* bilayer of GaSe-type GaInS2 (S-In-Ga-S from the bottom) on SnS2 in AbC BaaB stacking, stacking listed bottom to top, anions in uppercase, layers strained to a common in-plane lattice constant: r2SCAN+rVV10 (remark: not checked against measurements) energy relative to AbC AccA stacking 6.30 meV per unit cell, distance from the top atomic plane of the lower layer to the bottom atomic plane of the upper layer 3.100 Å, electrostatic potential jump from the vacuum below to the vacuum above 426.2 mV, wavenumber of the rigid-layer shear mode 15.5 cm⁻¹, ω_LBM (rigid layers) 29.3 cm⁻¹, electron transfer from the bottom layer to the top layer 0.17 ×10¹² cm⁻²
* cubic scandium trialuminide (Al3Sc) [No. 221], randomly distributed substitutional Ga on Al sites, defect-to-lattice-site ratio 5.8:100, corresponding to 8% of the aluminum positions: DFT (PBEsol) DOS at EF 0.33 states/(eV atom)
* amorphous Hf2Si2O5N2 network, reaction Hf-N + H2 → Hf-H + H-N of one molecule with one Hf-N bond, reactive Hf–N bond of 2.05 Å, one chosen for a low product, attacked Hf bound to 3 N and 3 O, leaving N bound to 1 Si and 2 Hf, angles 116° and 130° to the bond: r2SCAN+rVV10 (remark: a learned potential made the glass) ZPVE contribution to the reactant-complex energy (w.r.t. the infinitely separated molecule and glass) 0.18 eV
* LaF3(0001) surface, ligand transfer F* + AlCl3 → Cl* + AlFCl2, which hands Cl to a top La atom (originally bonded to 9 F), surface unit cell of 1.33 nm²: transition-state theory on RPBE//r2SCAN+rVV10 (remark: r2SCAN+rVV10 missed its lab check on barriers; a higher saddle may lie on the way; a lower path may exist) log10 of the first-order rate constant in s⁻¹ for reaction of the adsorbed reactant at 150 °C -0.1, log10 of the first-order rate constant in s⁻¹ for reaction of the adsorbed reactant at 250 °C 2.2, log10 of the first-order rate constant in s⁻¹ for reaction of the adsorbed reactant at 350 °C 3.8
* a-InGaZnO (In:Ga:Zn = 1:3:6), Zn atom (bonded to 4 O at 1.89 to 2.01 Å), pristine, quenched model 7: LAK on r2SCAN geometries (remark: such values missed their lab check; a learned potential made the glass) ⁶⁷Zn quadrupolar coupling constant C_Q 18.5 MHz
* Ti2AlN [P63/mmc], Bi on Ti's site: RPBE on r2SCAN geometries (remark: not checked against measurements) Bi impurity formation energy, referenced to bulk Bi and bulk Ti 4.61 eV
* InGaZnO4 [P2/m], Al on Ga's site next to a vacancy of Zn, with its cations ordered, net spin 0 μB at charge 0 and 1 μB at charge -1, in a metastable form at charge 0: DFT (r2SCAN) (remark: one charge is never the lowest (negative U); may be a broken-symmetry spin state; from an extrapolated curve; such values missed their lab check) Franck–Condon shift dFC in charge state 0, from the geometry of charge state -1 0.31 eV, Huang–Rhys factor in charge state 0, starting from the geometry of charge state -1 5.9
* niobium (110) surface, bare before adsorption, with 9.8 × 10¹⁴ O atoms/cm² adsorbed, removal of one surface atom as NbO2(g), surface unit cell of 0.92 nm²: RPBE//r2SCAN+rVV10 (remark: not checked against measurements; an upper bound) E_rem, lowest value among the sites found, any ligands sourced from the surface 5.49 eV